Mg5In6Ga (Immm), (001) surface, 13.5 Å film by r²SCAN → specific surface energy 0.63 J m⁻²
CsZnBr3 (C2/m), (001) surface, 5.8 Å film by r²SCAN → specific surface energy 0.07 J m⁻²
ScNiGa2 (Cmcm), (001) surface, 9.6 Å film by PBEsol → specific surface energy 1.91 J m⁻²
hexagonal TiPdIn (P6<sub>3</sub>/mmc, hexagonal), (10-10) facet, t<sub>film</sub> = 12.0 Å by PBEsol → specific surface energy 1.82 J m⁻²
hexagonal Ca<sub>6</sub>NiAs<sub>2</sub> (P-62m, hexagonal), (10-10) facet, t<sub>film</sub> = 20.4 Å by r²SCAN → specific surface energy 0.48 J m⁻²
tetragonal Rb<sub>2</sub>TeO<sub>2</sub>F<sub>4</sub> (I4/m, tetragonal), (101) facet, t<sub>film</sub> = 15.3 Å by PBEsol → specific surface energy 0.10 J m⁻²
TiNb2Mo (Fm-3m), (110) surface, 11.3 Å film by optB88-vdW (remark: doubtful: it includes the strain energy of another functional's geometry) → specific surface energy 2.26 J m⁻²
tetragonal V<sub>2</sub>WSi<sub>2</sub> (P4/mbm, tetragonal), (100) facet, t<sub>film</sub> = 19.3 Å by PET-OMAD-S (machine-learned potential) → specific surface energy 2.60 J m⁻²
monoclinic Pb<sub>2</sub>Sn<sub>2</sub>SeTe<sub>3</sub> (C2/m, monoclinic), (010) facet, t<sub>film</sub> = 8.9 Å by r²SCAN → specific surface energy 0.22 J m⁻²
Zr2CuZn6 (P-3m1), (0001) surface, 11.0 Å film by PET-OMAD-S (machine-learned potential) → specific surface energy 1.31 J m⁻²
rock salt indium(II) selenide, (001) facet, t<sub>film</sub> = 14.5 Å by r2SCAN+SOC → specific surface energy 0.25 J m⁻²
monoclinic Cs<sub>2</sub>Cd<sub>2</sub>SPo<sub>2</sub> (C2/m, monoclinic), (010) facet, t<sub>film</sub> = 11.8 Å by BLYP (remark: doubtful: it includes the strain energy of another functional's geometry) → specific surface energy 0.22 J m⁻²
tetragonal UCoAs<sub>2</sub> (P4/nmm, tetragonal), (100) facet, t<sub>film</sub> = 7.8 Å by PBEsol → specific surface energy 1.42 J m⁻²
hexagonal IrCo<sub>2</sub>Ni (P-6m2, hexagonal), (11-20) facet, t<sub>film</sub> = 5.2 Å by LDA (remark: doubtful: it includes the strain energy of another functional's geometry) → specific surface energy 3.39 J m⁻²
trigonal MgPbSnS<sub>3</sub> (P3m1, trigonal), (11-20) facet, t<sub>film</sub> = 9.9 Å by LDA (remark: doubtful: it includes the strain energy of another functional's geometry) → specific surface energy 0.57 J m⁻²
Zr3Mn2Zn (P4/mmm), (110) surface, 4.5 Å film by r²SCAN (remark: doubtful: it includes the strain energy of another functional's geometry) → specific surface energy 1.45 J m⁻²